Simulation summary

Crystal  System  Method  Remark  Result
initially clean Si(100)-p(2×2) (asymmetric dimers) with 1.7 HCl/nm² added  recoil ejection of H from the surface, H bonded to 1 surface Si atom and 0.51 Å lower than the highest atom, initial velocity along the outward normal, 1.18 nm² supercell, T = 0 K  PBEsol on r2SCAN geometries  the same calculation in r2SCAN missed its lab check on differences between elements' cohesive energies  energy to remove a neutral H atom to infinity without relaxation 3.50 eV
fluorinated (1̄11) facet of m-HfO₂ carrying 18.3 F per nm²  recoil ejection of HfF from the surface, outward-normal kick to the whole HfF group incl. shared ligands, 3 Hf-O, 3 Hf-F and 1 F-Hf bonds to the surface, Hf 2.23 Å below the highest atom, 1.31 nm² cell, 0 K  HSE06 on r2SCAN geometries  not checked against measurements  energy required to fully detach neutral HfF without re-optimisation of either fragment 19.04 eV